Simulation summary

S2SeZn3 in No. 8 (uniaxial [100] strain of -1.6%) was studied in GLLB-SC, where its calculated smallest direct gap equals 3.062 eV.
Cl6Cs2PbSn in No. 123 (under biaxial strain of -1% in the (001) plane) was studied in DFT-PBE, where its calculated smallest direct gap equals 1.192 eV.
Within PBE+rVV10L, CSn in No. 186 is found to have a calculated smallest direct gap of 0.865 eV.
CaSe2 in No. 139 (uniaxial [001] strain of +3%) was studied in PBE+D3(BJ) (remark: doubtful: the gap is so narrow that the bands may be crossed or inverted), where its calculated smallest direct gap equals 0.427 eV.